Relaxed structures from a DFT study of an adatom of H on free-standing monolayer TiS3

They can include metastable forms and reference structures, such as a clean host or a free molecule. Learned potentials proposed many of the starting structures, and made any amorphous part.

A slab (HS144Ti48, net moment 1 μB), relaxed in r2SCAN+rVV10:
193
Lattice="20.407 0 0 0 20.027 0 0 0 22" pbc="T T F"
S 13.589 1.519 7.346
S 0.007 1.478 7.388
S 3.403 1.481 7.396
S 6.801 1.484 7.388
S 10.195 1.49 7.378
S 17.005 1.485 7.381
S 0.007 3.512 7.407
S 3.397 3.515 7.401
S 6.796 3.518 7.387
S 10.194 3.525 7.374
S 17.021 3.519 7.378
S 13.597 3.553 7.374
S -0.001 6.484 7.41
S 3.398 6.485 7.408
S 6.801 6.489 7.404
S 10.204 6.494 7.4
S 13.607 6.501 7.397
S 17.008 6.488 7.41
S 0.001 8.519 7.417
S 3.397 8.519 7.412
S 6.798 8.523 7.404
S 10.203 8.528 7.4
S 13.61 8.534 7.408
S 17.013 8.521 7.41
S 3.395 11.491 7.414
S 6.798 11.489 7.408
S 10.204 11.49 7.405
S 13.609 11.49 7.412
S 17.009 11.49 7.422
S 20.403 11.492 7.421
S -0.002 13.526 7.423
S 3.397 13.526 7.417
S 6.8 13.523 7.408
S 10.204 13.524 7.407
S 13.608 13.524 7.411
S 17.009 13.523 7.417
S 0.008 16.492 7.426
S 3.391 16.495 7.412
S 6.8 16.489 7.394
S 10.202 16.489 7.386
S 13.611 16.475 7.398
S 17.015 16.487 7.418
S 0.015 18.528 7.421
S 3.398 18.529 7.419
S 6.807 18.524 7.388
S 10.212 18.524 7.387
S 13.614 18.509 7.385
S 17.012 18.522 7.4
Ti 1.706 2.494 8.904
Ti 5.107 2.498 8.894
Ti 8.501 2.504 8.885
Ti 11.89 2.517 8.873
Ti 15.288 2.527 8.858
Ti 18.717 2.483 8.888
Ti 1.7 7.498 8.914
Ti 5.101 7.502 8.907
Ti 8.502 7.507 8.902
Ti 11.903 7.511 8.9
Ti 15.307 7.507 8.906
Ti 18.708 7.499 8.915
Ti 1.7 12.507 8.921
Ti 5.101 12.506 8.912
Ti 8.502 12.507 8.906
Ti 11.904 12.507 8.908
Ti 15.306 12.508 8.916
Ti 18.706 12.508 8.924
Ti 1.709 17.514 8.93
Ti 5.112 17.508 8.898
Ti 8.505 17.51 8.89
Ti 11.897 17.504 8.889
Ti 15.302 17.505 8.896
Ti 18.716 17.519 8.902
S 15.193 0.011 9.668
S 1.709 0.006 9.8
S 1.699 4.988 9.805
S 5.103 4.998 9.795
S 8.503 5.003 9.788
S 11.902 5.007 9.784
S 15.31 5 9.789
S 18.709 4.982 9.803
S 1.699 10.002 9.811
S 5.1 10.004 9.805
S 8.502 10.007 9.801
S 11.905 10.008 9.803
S 15.308 10.005 9.809
S 18.706 10.002 9.813
S 1.696 15.017 9.82
S 5.1 15.01 9.803
S 8.502 15.011 9.795
S 11.904 15.011 9.797
S 15.311 15.02 9.811
S 18.704 15.019 9.824
S 5.119 20.019 9.776
S 8.511 20.02 9.772
S 11.895 20.023 9.759
S 18.718 19.987 9.784
S 13.598 2.505 10.638
S 17.003 2.488 10.646
S 3.41 2.493 10.669
S 6.81 2.497 10.66
S 10.206 2.499 10.651
S 20.403 2.466 10.677
S 0 7.49 10.683
S 3.401 7.496 10.679
S 6.804 7.502 10.672
S 10.203 7.505 10.669
S 13.604 7.502 10.67
S 17.006 7.494 10.679
S 0 12.505 10.69
S 3.402 12.508 10.683
S 6.803 12.509 10.676
S 10.203 12.51 10.675
S 13.603 12.512 10.679
S 17.003 12.51 10.689
S 3.419 17.515 10.675
S 6.813 17.516 10.665
S 10.209 17.516 10.661
S 13.606 17.519 10.663
S 17.028 17.549 10.703
S 20.394 17.521 10.712
Ti 16.801 0.011 11.312
Ti 3.458 0.012 11.545
Ti 10.2 20.013 11.544
Ti 13.545 20.007 11.533
Ti 6.827 -0.002 11.55
Ti 0 4.979 11.574
Ti 3.407 4.994 11.567
Ti 6.807 5 11.56
Ti 10.203 5.001 11.555
Ti 13.601 5 11.553
Ti 17.005 4.993 11.569
Ti 0.001 9.995 11.58
Ti 3.402 10 11.575
Ti 6.803 10.004 11.569
Ti 10.202 10.006 11.568
Ti 13.603 10.004 11.571
Ti 17.006 9.999 11.579
Ti 0.001 14.999 11.591
Ti 3.407 15.01 11.578
Ti 6.805 15.013 11.566
Ti 10.199 15.011 11.563
Ti 13.596 15.011 11.57
Ti 16.997 15.002 11.588
Ti 0.06 19.964 11.559
S 18.63 0.835 12.962
S 11.87 1.012 13.038
S 15.246 1.02 12.972
S 1.846 18.971 13.014
S 15.449 19.025 13.008
S 1.661 0.97 13.099
S 5.102 1.017 13.066
S 8.497 1.012 13.053
S 18.711 3.949 13.069
S 1.717 3.956 13.057
S 5.115 3.98 13.064
S 8.513 3.98 13.057
S 11.911 3.98 13.053
S 15.309 3.981 13.067
S 1.693 5.99 13.083
S 5.101 6.014 13.065
S 8.502 6.015 13.061
S 11.9 6.014 13.057
S 15.295 6.015 13.055
S 18.698 5.986 13.078
S 1.706 8.972 13.07
S 5.107 8.986 13.074
S 8.505 8.987 13.069
S 11.903 8.988 13.07
S 15.303 8.985 13.078
S 18.708 8.971 13.074
S 1.699 11.006 13.085
S 5.101 11.02 13.072
S 8.501 11.022 13.07
S 11.901 11.022 13.07
S 15.302 11.02 13.074
S 18.704 11.006 13.088
S 1.714 13.978 13.075
S 5.114 13.996 13.074
S 8.509 13.997 13.068
S 11.904 13.999 13.072
S 15.299 13.997 13.083
S 18.707 13.98 13.085
S 1.689 16.013 13.102
S 5.098 16.031 13.073
S 8.497 16.032 13.065
S 11.89 16.033 13.062
S 15.284 16.032 13.078
S 18.695 16.012 13.093
S 5.165 19.01 13.051
S 8.542 19.004 13.057
S 11.949 19.004 13.072
S 19.036 19.001 13.731
H 19.961 19.357 14.654

A slab (HS144Ti48, net moment 1 μB), relaxed in r2SCAN+rVV10:
193
Lattice="20.407 0 0 0 20.027 0 0 0 22" pbc="T T F"
S 3.415 1.518 7.348
S -0.001 1.484 7.383
S 6.811 1.489 7.38
S 10.205 1.483 7.39
S 13.603 1.48 7.398
S 16.997 1.477 7.391
S 6.812 3.524 7.377
S 10.209 3.518 7.389
S 13.608 3.514 7.401
S 16.999 3.512 7.405
S 20.392 3.518 7.381
S 3.409 3.551 7.377
S 3.398 6.5 7.398
S 6.802 6.493 7.401
S 10.205 6.488 7.405
S 13.607 6.485 7.41
S 17.007 6.483 7.412
S 20.404 6.487 7.411
S 3.397 8.533 7.409
S 6.803 8.527 7.401
S 10.208 8.522 7.404
S 13.609 8.519 7.412
S 17.005 8.518 7.416
S 20.401 8.521 7.411
S 3.396 11.49 7.413
S 6.801 11.49 7.407
S 10.207 11.488 7.409
S 13.61 11.491 7.415
S 17.009 11.491 7.422
S 20.403 11.489 7.421
S 3.397 13.523 7.412
S 6.802 13.524 7.408
S 10.207 13.523 7.409
S 13.609 13.525 7.418
S 17.009 13.525 7.424
S 20.404 13.523 7.419
S 3.395 16.474 7.401
S 6.803 16.489 7.389
S 10.205 16.489 7.396
S 13.612 16.495 7.414
S 16.996 16.491 7.426
S 20.398 16.486 7.418
S 3.393 18.507 7.387
S 6.794 18.524 7.389
S 10.2 18.524 7.39
S 13.609 18.529 7.42
S 16.993 18.526 7.421
S 20.402 18.521 7.402
Ti 1.718 2.526 8.86
Ti 5.116 2.516 8.875
Ti 8.505 2.503 8.887
Ti 11.898 2.498 8.896
Ti 15.299 2.494 8.905
Ti 18.695 2.482 8.889
Ti 1.699 7.506 8.907
Ti 5.103 7.51 8.901
Ti 8.504 7.507 8.902
Ti 11.905 7.502 8.908
Ti 15.306 7.498 8.915
Ti 18.704 7.498 8.915
Ti 1.7 12.507 8.917
Ti 5.102 12.507 8.909
Ti 8.504 12.506 8.907
Ti 11.905 12.506 8.913
Ti 15.306 12.506 8.921
Ti 18.706 12.507 8.925
Ti 1.704 17.504 8.898
Ti 5.109 17.504 8.892
Ti 8.501 17.51 8.892
Ti 11.894 17.508 8.9
Ti 15.297 17.514 8.931
Ti 18.697 17.517 8.903
S 1.813 0.01 9.671
S 15.297 0.005 9.801
S 1.696 4.999 9.791
S 5.104 5.006 9.786
S 8.503 5.002 9.789
S 11.903 4.997 9.797
S 15.307 4.988 9.805
S 18.703 4.981 9.804
S 1.698 10.005 9.809
S 5.101 10.007 9.803
S 8.504 10.006 9.801
S 11.906 10.003 9.806
S 15.307 10.001 9.811
S 18.706 10.001 9.814
S 1.695 15.019 9.813
S 5.101 15.01 9.799
S 8.503 15.011 9.796
S 11.906 15.01 9.805
S 15.31 15.016 9.821
S 18.709 15.018 9.826
S 5.112 20.023 9.761
S 8.495 20.019 9.775
S 11.887 20.018 9.779
S 18.695 19.986 9.785
S 0.001 2.486 10.648
S 3.408 2.504 10.64
S 6.8 2.499 10.653
S 10.196 2.496 10.662
S 13.596 2.492 10.671
S 17.009 2.465 10.678
S 0 7.493 10.679
S 3.402 7.502 10.67
S 6.802 7.504 10.669
S 10.202 7.502 10.673
S 13.604 7.495 10.679
S 17.006 7.489 10.684
S 0.003 12.509 10.69
S 3.402 12.511 10.68
S 6.803 12.509 10.676
S 10.203 12.508 10.677
S 13.604 12.507 10.684
S 17.006 12.505 10.691
S 3.4 17.519 10.665
S 6.797 17.515 10.663
S 10.193 17.516 10.667
S 13.587 17.514 10.677
S 17.018 17.521 10.713
S 20.384 17.548 10.704
Ti 0.204 0.01 11.315
Ti 13.548 0.01 11.548
Ti 3.461 20.006 11.535
Ti 6.806 20.013 11.547
Ti 0 4.992 11.57
Ti 3.404 4.999 11.554
Ti 6.803 5.001 11.556
Ti 10.199 4.999 11.561
Ti 13.599 4.993 11.568
Ti 17.005 4.978 11.575
Ti 0 9.998 11.58
Ti 3.402 10.003 11.572
Ti 6.804 10.005 11.569
Ti 10.203 10.004 11.57
Ti 13.603 9.999 11.575
Ti 17.005 9.995 11.58
Ti 0.008 15.002 11.59
Ti 3.409 15.01 11.571
Ti 6.806 15.011 11.565
Ti 10.201 15.012 11.568
Ti 13.599 15.009 11.579
Ti 17.005 14.999 11.592
Ti 10.179 20.025 11.553
Ti 16.946 19.962 11.559
S 18.782 0.837 12.963
S 1.758 1.02 12.973
S 5.134 1.011 13.041
S 1.56 19.025 13.01
S 15.162 18.969 13.015
S 8.507 1.011 13.056
S 11.904 1.016 13.069
S 15.345 0.969 13.098
S 18.702 3.949 13.07
S 1.698 3.98 13.068
S 5.096 3.979 13.054
S 8.494 3.979 13.058
S 11.892 3.979 13.066
S 15.29 3.956 13.059
S 1.71 6.014 13.056
S 5.104 6.014 13.058
S 8.502 6.014 13.062
S 11.904 6.013 13.065
S 15.311 5.99 13.082
S 18.713 5.986 13.078
S 1.703 8.984 13.078
S 5.103 8.987 13.071
S 8.501 8.986 13.07
S 11.9 8.985 13.075
S 15.301 8.972 13.072
S 18.706 8.971 13.075
S 1.703 11.019 13.075
S 5.104 11.021 13.071
S 8.504 11.021 13.071
S 11.904 11.019 13.073
S 15.306 11.006 13.085
S 18.708 11.005 13.088
S 1.707 13.996 13.085
S 5.103 13.998 13.073
S 8.498 13.996 13.069
S 11.892 13.995 13.075
S 15.291 13.977 13.076
S 18.705 13.979 13.086
S 1.721 16.031 13.08
S 5.114 16.032 13.064
S 8.508 16.031 13.067
S 11.907 16.03 13.075
S 15.316 16.012 13.103
S 18.716 16.012 13.095
S 5.06 19.003 13.073
S 8.466 19.003 13.059
S 11.842 19.009 13.054
S 18.378 19.002 13.734
H 17.45 19.358 14.652

A slab (HS144Ti48, net moment 1 μB), relaxed in r2SCAN+rVV10:
193
Lattice="20.407 0 0 0 20.027 0 0 0 22" pbc="T T F"
S -0.002 1.473 7.561
S 3.407 1.48 7.552
S 6.804 1.48 7.558
S 10.201 1.479 7.559
S 13.599 1.479 7.552
S 17.007 1.472 7.562
S -0.001 3.507 7.553
S 3.406 3.515 7.554
S 6.804 3.514 7.558
S 10.203 3.514 7.558
S 13.602 3.514 7.555
S 17.008 3.507 7.553
S 0 6.483 7.559
S 3.401 6.486 7.559
S 6.803 6.487 7.56
S 10.203 6.487 7.56
S 13.605 6.486 7.559
S 17.006 6.483 7.559
S 0 8.518 7.558
S 3.401 8.521 7.561
S 6.802 8.522 7.561
S 10.204 8.521 7.56
S 13.605 8.521 7.56
S 17.007 8.518 7.558
S 0 11.492 7.563
S 3.401 11.493 7.563
S 6.802 11.493 7.564
S 10.204 11.493 7.564
S 13.605 11.493 7.563
S 17.006 11.491 7.563
S -0.001 13.526 7.566
S 3.401 13.528 7.565
S 6.802 13.528 7.564
S 10.205 13.527 7.564
S 13.606 13.528 7.565
S 17.008 13.526 7.566
S 0 16.497 7.566
S 3.4 16.5 7.565
S 6.801 16.498 7.564
S 10.203 16.498 7.564
S 13.604 16.5 7.565
S 17.004 16.496 7.566
S 0 18.532 7.57
S 3.4 18.535 7.568
S 6.802 18.533 7.563
S 10.206 18.533 7.563
S 13.609 18.535 7.567
S 17.008 18.531 7.57
Ti 1.706 2.499 9.05
Ti 5.104 2.498 9.058
Ti 8.503 2.498 9.059
Ti 11.902 2.498 9.058
Ti 15.3 2.499 9.051
Ti 18.707 2.493 9.061
Ti 1.699 7.502 9.06
Ti 5.101 7.504 9.06
Ti 8.503 7.504 9.06
Ti 11.905 7.503 9.06
Ti 15.307 7.501 9.06
Ti 18.707 7.5 9.06
Ti 1.699 12.508 9.064
Ti 5.101 12.51 9.064
Ti 8.503 12.51 9.064
Ti 11.905 12.51 9.064
Ti 15.307 12.507 9.064
Ti 18.706 12.507 9.067
Ti 1.702 17.514 9.067
Ti 5.102 17.517 9.065
Ti 8.503 17.516 9.063
Ti 11.904 17.516 9.065
Ti 15.304 17.513 9.067
Ti 18.706 17.511 9.066
S 1.699 0.004 9.962
S 15.307 0.004 9.962
S 1.7 4.997 9.953
S 5.103 5 9.953
S 8.503 5 9.954
S 11.903 5 9.953
S 15.307 4.997 9.953
S 18.707 4.99 9.95
S 1.699 10.003 9.957
S 5.102 10.006 9.956
S 8.503 10.007 9.956
S 11.905 10.006 9.956
S 15.307 10.003 9.957
S 18.707 10.004 9.955
S 1.698 15.01 9.964
S 5.102 15.014 9.959
S 8.503 15.013 9.958
S 11.905 15.014 9.959
S 15.308 15.01 9.964
S 18.706 15.016 9.964
S 5.102 20.021 9.954
S 8.503 20.02 9.954
S 11.904 20.021 9.954
S 18.706 19.995 9.975
S 0.01 2.501 10.816
S 3.403 2.497 10.824
S 6.803 2.496 10.826
S 10.203 2.496 10.826
S 13.603 2.497 10.824
S 16.997 2.501 10.817
S -0.001 7.498 10.826
S 3.4 7.502 10.827
S 6.802 7.503 10.827
S 10.204 7.503 10.827
S 13.606 7.501 10.827
S 17.007 7.498 10.826
S 0.001 12.504 10.831
S 3.401 12.509 10.832
S 6.802 12.51 10.831
S 10.204 12.51 10.831
S 13.606 12.509 10.832
S 17.005 12.504 10.831
S 0.01 17.509 10.831
S 3.402 17.519 10.833
S 6.803 17.517 10.831
S 10.203 17.517 10.831
S 13.605 17.519 10.833
S 16.996 17.509 10.832
Ti 0.013 0.015 11.742
Ti 16.994 0.014 11.743
Ti 3.398 5 11.719
Ti 6.802 5.001 11.72
Ti 10.204 5 11.72
Ti 13.608 5 11.719
Ti 17.015 4.989 11.728
Ti 20.398 4.989 11.728
Ti 3.399 10.004 11.723
Ti 6.802 10.006 11.723
Ti 10.204 10.006 11.723
Ti 13.607 10.004 11.723
Ti 17.011 9.999 11.727
Ti 20.402 9.999 11.727
Ti 3.4 15.011 11.726
Ti 6.802 15.012 11.725
Ti 10.204 15.012 11.725
Ti 13.607 15.011 11.726
Ti 17.013 15.008 11.741
Ti 20.399 15.008 11.741
Ti 3.407 20.024 11.721
Ti 6.804 20.018 11.721
Ti 10.202 20.018 11.721
Ti 13.6 20.024 11.721
S 18.707 1.146 13.071
S 18.708 18.718 13.133
S 1.728 1.027 13.227
S 5.113 1.013 13.219
S 8.504 1.011 13.219
S 11.894 1.013 13.219
S 15.28 1.027 13.228
S 18.707 3.942 13.21
S 1.702 3.984 13.227
S 5.101 3.983 13.22
S 8.503 3.983 13.221
S 11.905 3.983 13.22
S 15.304 3.983 13.226
S 1.699 6.017 13.216
S 5.101 6.017 13.22
S 8.503 6.017 13.221
S 11.906 6.017 13.22
S 15.308 6.017 13.217
S 18.707 6.016 13.211
S 1.701 8.988 13.228
S 5.102 8.987 13.223
S 8.503 8.988 13.223
S 11.904 8.987 13.223
S 15.305 8.987 13.227
S 18.706 8.961 13.209
S 1.7 11.022 13.219
S 5.101 11.022 13.223
S 8.503 11.023 13.223
S 11.906 11.022 13.223
S 15.306 11.022 13.22
S 18.707 11.008 13.237
S 18.706 13.929 13.186
S 1.701 13.999 13.238
S 5.102 13.995 13.226
S 8.503 13.995 13.226
S 11.903 13.995 13.226
S 15.304 13.998 13.237
S 1.705 16.033 13.224
S 5.104 16.03 13.226
S 8.504 16.03 13.225
S 11.903 16.03 13.225
S 15.302 16.032 13.226
S 1.691 19.021 13.24
S 5.095 19.006 13.225
S 8.503 19.003 13.225
S 11.91 19.005 13.225
S 15.315 19.02 13.24
S 18.706 16.003 13.268
H 18.71 19.011 14.448

A slab (HS144Ti48, net moment 1 μB), relaxed in r2SCAN+rVV10:
193
Lattice="20.407 0 0 0 20.027 0 0 0 22" pbc="T T F"
S -0.001 1.475 7.611
S 3.409 1.475 7.62
S 6.804 1.478 7.63
S 10.2 1.478 7.63
S 13.596 1.475 7.62
S 17.005 1.475 7.612
S 0.002 3.51 7.6
S 3.409 3.511 7.616
S 6.804 3.512 7.629
S 10.202 3.512 7.629
S 13.597 3.511 7.616
S 17.005 3.509 7.6
S 0 6.485 7.608
S 3.402 6.484 7.619
S 6.803 6.487 7.622
S 10.203 6.487 7.622
S 13.604 6.484 7.619
S 17.006 6.485 7.609
S 0.001 8.519 7.607
S 3.404 8.519 7.616
S 6.803 8.521 7.623
S 10.202 8.521 7.623
S 13.601 8.519 7.616
S 17.005 8.519 7.607
S 0 11.494 7.617
S 3.403 11.497 7.624
S 6.803 11.498 7.628
S 10.204 11.498 7.629
S 13.603 11.497 7.624
S 17.006 11.494 7.617
S -0.001 13.528 7.625
S 3.401 13.532 7.628
S 6.802 13.532 7.63
S 10.204 13.532 7.63
S 13.605 13.532 7.628
S 17.008 13.528 7.624
S -0.001 16.501 7.628
S 3.397 16.507 7.639
S 6.799 16.504 7.639
S 10.206 16.504 7.639
S 13.608 16.508 7.639
S 17.005 16.5 7.629
S 3.391 18.542 7.645
S 6.799 18.538 7.638
S 10.208 18.538 7.638
S 13.616 18.542 7.645
S 17.012 18.535 7.645
S 20.402 18.535 7.645
Ti 1.698 2.501 9.107
Ti 5.098 2.496 9.126
Ti 8.503 2.497 9.131
Ti 11.907 2.496 9.126
Ti 15.308 2.501 9.107
Ti 18.706 2.5 9.111
Ti 1.693 7.503 9.113
Ti 5.098 7.503 9.12
Ti 8.503 7.503 9.123
Ti 11.908 7.503 9.12
Ti 15.312 7.503 9.113
Ti 18.706 7.501 9.112
Ti 1.696 12.507 9.122
Ti 5.098 12.513 9.128
Ti 8.503 12.514 9.128
Ti 11.908 12.513 9.128
Ti 15.31 12.507 9.122
Ti 18.707 12.505 9.126
Ti 1.69 17.517 9.141
Ti 5.094 17.523 9.139
Ti 8.503 17.522 9.136
Ti 11.912 17.523 9.139
Ti 15.316 17.517 9.142
Ti 18.706 17.509 9.139
S 1.693 5.001 10.02
S 5.102 5.001 10.02
S 8.503 5.001 10.024
S 11.903 5.001 10.021
S 15.312 5.001 10.02
S 18.706 4.99 10.002
S 1.698 10.003 10.017
S 5.101 10.008 10.02
S 8.503 10.009 10.022
S 11.905 10.008 10.02
S 15.308 10.003 10.017
S 18.706 10.001 10.011
S 1.694 15.008 10.036
S 5.099 15.017 10.031
S 8.503 15.016 10.03
S 11.907 15.017 10.031
S 15.312 15.008 10.036
S 18.707 15.01 10.031
S 5.096 20.023 10.034
S 8.503 20.021 10.034
S 11.909 20.023 10.034
S 18.706 20.018 10.045
S 1.673 0.005 10.055
S 15.333 0.005 10.055
S 0.012 2.516 10.858
S 3.394 2.501 10.883
S 6.8 2.497 10.892
S 10.206 2.498 10.892
S 13.611 2.501 10.883
S 16.994 2.516 10.858
S -0.001 7.499 10.869
S 3.396 7.504 10.88
S 6.801 7.505 10.885
S 10.205 7.505 10.885
S 13.609 7.504 10.88
S 17.007 7.499 10.869
S 0.003 12.498 10.882
S 3.397 12.509 10.89
S 6.801 12.512 10.891
S 10.205 12.512 10.891
S 13.609 12.509 10.89
S 17.003 12.499 10.882
S 0.004 17.499 10.895
S 3.392 17.521 10.903
S 6.8 17.519 10.9
S 10.206 17.519 10.9
S 13.614 17.521 10.903
S 17.002 17.499 10.895
Ti 3.374 0.004 11.792
Ti 13.632 0.004 11.792
Ti 3.382 5 11.778
Ti 6.797 5.002 11.786
Ti 10.209 5.003 11.786
Ti 13.623 5 11.778
Ti 17.045 4.972 11.812
Ti 20.368 4.972 11.812
Ti 3.392 10.002 11.781
Ti 6.799 10.007 11.785
Ti 10.207 10.007 11.785
Ti 13.614 10.002 11.781
Ti 17.021 9.986 11.79
Ti 20.392 9.986 11.789
Ti 3.391 15.013 11.794
Ti 6.799 15.015 11.793
Ti 10.207 15.015 11.793
Ti 13.615 15.013 11.794
Ti 17.026 15 11.816
Ti 20.387 15 11.816
Ti 6.795 20.019 11.795
Ti 10.211 20.019 11.796
Ti 17.064 0.063 11.872
Ti 20.349 0.063 11.872
S 18.707 1.353 13.125
S 18.707 18.644 13.14
S 18.706 6.065 13.214
S 18.707 13.88 13.229
S 1.732 1.046 13.311
S 5.109 1.016 13.288
S 8.503 1.013 13.288
S 11.897 1.016 13.288
S 15.274 1.046 13.311
S 18.706 3.855 13.265
S 1.704 3.985 13.297
S 5.097 3.986 13.28
S 8.503 3.986 13.285
S 11.908 3.986 13.28
S 15.301 3.986 13.297
S 1.689 6.017 13.274
S 5.093 6.019 13.281
S 8.503 6.02 13.284
S 11.912 6.019 13.281
S 15.317 6.017 13.273
S 18.706 8.931 13.266
S 1.703 8.984 13.288
S 5.101 8.987 13.281
S 8.503 8.99 13.283
S 11.905 8.987 13.281
S 15.303 8.984 13.289
S 1.693 11.018 13.274
S 5.096 11.021 13.283
S 8.503 11.024 13.285
S 11.91 11.021 13.283
S 15.313 11.018 13.274
S 18.706 11.006 13.281
S 1.701 14 13.311
S 5.101 13.996 13.291
S 8.503 13.997 13.292
S 11.905 13.996 13.291
S 15.306 14 13.311
S 1.701 16.034 13.288
S 5.1 16.03 13.293
S 8.503 16.031 13.292
S 11.905 16.03 13.293
S 15.305 16.034 13.287
S 1.657 19.043 13.326
S 5.077 19.011 13.297
S 8.503 19.007 13.299
S 11.929 19.011 13.297
S 15.349 19.043 13.326
S 18.706 15.976 13.361
H 18.707 19.117 14.4

A slab (HS144Ti48, net moment 1 μB), relaxed in r2SCAN+rVV10:
193
Lattice="20.407 0 0 0 20.027 0 0 0 22" pbc="T T F"
S 0.004 1.473 7.207
S 3.419 1.505 7.177
S 6.809 1.482 7.203
S 10.197 1.482 7.203
S 13.586 1.505 7.178
S 17.001 1.473 7.207
S 3.416 3.539 7.202
S 6.809 3.517 7.201
S 10.197 3.517 7.201
S 13.591 3.539 7.201
S 17.01 3.508 7.21
S 20.403 3.508 7.21
S 3.392 6.489 7.239
S 6.799 6.486 7.232
S 10.207 6.486 7.232
S 13.614 6.489 7.239
S 3.391 8.522 7.248
S 6.799 8.52 7.232
S 10.207 8.52 7.232
S 13.616 8.522 7.248
S 3.39 11.476 7.25
S 6.798 11.478 7.234
S 10.207 11.478 7.234
S 13.616 11.476 7.25
S 3.392 13.509 7.242
S 6.799 13.512 7.234
S 10.207 13.512 7.234
S 13.614 13.509 7.242
S 3.411 16.459 7.208
S 6.808 16.479 7.203
S 10.198 16.479 7.203
S 13.594 16.459 7.209
S 17.01 16.489 7.219
S 20.402 16.488 7.219
S 0.004 18.523 7.213
S 3.417 18.493 7.184
S 6.808 18.515 7.206
S 10.198 18.515 7.206
S 13.59 18.493 7.184
S 17.002 18.523 7.213
S 17.01 6.479 7.253
S 20.403 6.479 7.253
S 17.012 8.513 7.257
S 20.402 8.513 7.257
S 17.011 11.485 7.259
S 20.401 11.485 7.26
S 17.011 13.519 7.256
S 20.403 13.518 7.256
Ti 1.725 2.507 8.687
Ti 5.117 2.504 8.702
Ti 8.503 2.497 8.708
Ti 11.888 2.504 8.703
Ti 15.281 2.507 8.687
Ti 18.706 2.475 8.713
Ti 5.1 7.501 8.736
Ti 8.503 7.501 8.731
Ti 11.906 7.501 8.736
Ti 5.1 12.497 8.738
Ti 8.503 12.497 8.732
Ti 11.906 12.497 8.738
Ti 1.723 17.493 8.696
Ti 5.116 17.493 8.706
Ti 8.503 17.5 8.71
Ti 11.889 17.493 8.706
Ti 15.283 17.493 8.696
Ti 18.706 17.521 8.718
Ti 1.696 7.495 8.753
Ti 15.31 7.495 8.753
Ti 18.706 7.49 8.759
Ti 1.695 12.502 8.756
Ti 15.311 12.502 8.756
Ti 18.706 12.506 8.762
S 1.828 20.015 9.49
S 15.178 20.015 9.49
S 1.7 4.984 9.624
S 5.105 4.997 9.616
S 8.503 4.996 9.614
S 11.901 4.997 9.616
S 15.306 4.984 9.624
S 18.706 4.964 9.636
S 5.098 9.998 9.637
S 8.503 9.999 9.63
S 11.908 9.998 9.637
S 1.698 15.013 9.63
S 5.104 15 9.619
S 8.503 15.001 9.616
S 11.902 15 9.619
S 15.308 15.013 9.63
S 18.706 15.031 9.642
S 5.121 20.012 9.584
S 8.503 20.012 9.593
S 11.884 20.012 9.585
S 18.706 20.009 9.633
S 1.693 9.998 9.65
S 15.313 9.998 9.65
S 18.706 9.997 9.655
S 0.017 2.458 10.474
S 3.414 2.49 10.47
S 6.805 2.491 10.478
S 10.2 2.491 10.478
S 13.591 2.49 10.47
S 16.989 2.458 10.474
S 3.403 7.492 10.509
S 6.803 7.497 10.5
S 10.203 7.497 10.5
S 13.603 7.492 10.509
S 17.011 7.477 10.528
S 20.401 7.477 10.528
S 3.402 12.504 10.512
S 6.803 12.5 10.502
S 10.203 12.5 10.502
S 13.604 12.504 10.512
S 17.011 12.517 10.531
S 20.402 12.517 10.531
S 0.011 17.539 10.487
S 3.414 17.508 10.475
S 6.805 17.506 10.48
S 10.2 17.506 10.48
S 13.592 17.508 10.475
S 16.994 17.539 10.487
Ti 0.241 20.006 11.182
Ti 16.765 20.007 11.182
Ti 0.005 4.951 11.4
Ti 3.409 4.985 11.386
Ti 6.806 4.993 11.383
Ti 10.2 4.993 11.383
Ti 13.597 4.985 11.386
Ti 17.001 4.95 11.4
Ti -0.001 9.997 11.421
Ti 3.402 9.998 11.408
Ti 6.803 9.998 11.399
Ti 10.203 9.998 11.399
Ti 13.604 9.998 11.408
Ti 17.007 9.997 11.421
Ti 0.002 15.042 11.409
Ti 3.407 15.01 11.39
Ti 6.806 15.004 11.386
Ti 10.2 15.004 11.386
Ti 13.599 15.011 11.39
Ti 17.003 15.042 11.409
Ti 3.469 20.01 11.363
Ti 6.817 20.011 11.368
Ti 10.189 20.011 11.368
Ti 13.536 20.011 11.364
S 18.706 0.068 12.659
S 1.694 1.002 12.827
S 15.311 1.001 12.828
S 18.707 3.835 12.831
S 18.706 16.148 12.846
S 1.685 18.996 12.836
S 15.322 18.996 12.834
S 5.115 1.003 12.877
S 8.503 1.003 12.875
S 11.89 1.004 12.877
S 1.713 3.958 12.904
S 5.109 3.967 12.881
S 8.503 3.971 12.882
S 11.898 3.967 12.881
S 15.293 3.958 12.904
S 1.702 5.992 12.882
S 5.103 6.002 12.89
S 8.503 6.005 12.889
S 11.903 6.002 12.89
S 15.303 5.992 12.883
S 1.705 8.98 12.915
S 5.106 8.98 12.904
S 8.503 8.981 12.899
S 11.9 8.98 12.904
S 15.301 8.979 12.915
S 18.706 8.975 12.917
S 1.705 11.015 12.915
S 5.106 11.015 12.904
S 8.503 11.015 12.9
S 11.9 11.015 12.904
S 15.301 11.014 12.915
S 18.707 11.013 12.921
S 1.703 14.003 12.89
S 5.103 13.994 12.893
S 8.503 13.991 12.891
S 11.903 13.995 12.894
S 15.303 14.003 12.89
S 1.715 16.037 12.907
S 5.109 16.029 12.884
S 8.503 16.026 12.884
S 11.896 16.029 12.884
S 15.291 16.037 12.908
S 5.113 18.994 12.88
S 8.503 18.995 12.877
S 11.893 18.994 12.881
S 18.706 5.874 12.961
S 18.707 14.109 12.962
S 18.707 0.123 14.72
H 18.707 1.469 14.823
